HSE06+D3(BJ) gives C2H3AuClN (No. 11) a theoretical smallest direct gap of 4.623 eV and a median energy of the optical transitions of 9.469 eV.
HSE06+D3(BJ) predicts that YCu2As2Te2O4 (I4/mmm) has a theoretical band gap of 0.00 eV.
PBEsol+SOC predicts that VTaSiC3 (No. 156) has a density of states within about 0.2 eV of the Fermi level of 0.475 states/eV per atom.
HSE06 gives Ag2SiO3 (P212121) (-0.8% uniaxial strain along [010]) a theoretical band gap of 2.01 eV.
r2SCANh predicts that MgZn5Se4Te2 (No. 157) has a theoretical band gap of 2.35 eV.
r²SCAN gives Bi3NbO7 (No. 20) (under biaxial strain of +0.8% in the (010) plane) (remark: doubtful) a hole mass (harmonic mean over directions) of 1.329 m_e.
PBEsol gives CrNi6As (No. 123) (lattice parameters set to CrNi6Sb values) a density of states within about 0.2 eV of the Fermi level of 1.183 states/eV per atom, a spin polarisation near the Fermi level of 43.39 % and a largest spin moment on one atom of 2.090 μB.
r²SCAN predicts that Xe (No. 229) (+1.2% shear deformation between [001] and [110]) has a mean electron effective mass of 0.46 electron masses.
PBEsol+SOC gives Fe2Ga3 (P-3m1) a net magnetic moment of 0.73 μB per atom.
r2SCAN+D3(BJ) gives C3HClS3 (No. 14) a theoretical band gap of 2.40 eV.
DD-RSH-CAM predicts that wolframite InTaO4 (No. 13) (under biaxial strain of -2% in the (010) plane) has a theoretical band gap of 6.41 eV.
PBEsol gives MgHg2Be2Te5 (No. 160) (4 GPa) a mean electron effective mass of 0.10 electron masses.